Computed values

Ga vacancy with added 3 H near the interface of amorphous SiO2 on amorphous InGaZnO4 (model 2), 2.4 Å deep in a-InGaZnO4, measured from interface 1
functional: HISS
remark: one site in one model; includes a wider rearrangement of the stack; an unsure charge correction; not checked against measurements
Eb relative to 3 free H atoms (positive if bound), EF at the VBM of a-InGaZnO4: 16.97 eV